Computed values

With r2SCAN+rVV10, we obtain for SnIF (No. 31) a crystallographic density D_x of 5.49 g/cc, an energy relative to the most stable decomposition products of 31 meV/atom and a cohesive energy per atom of 3.40 eV per atom.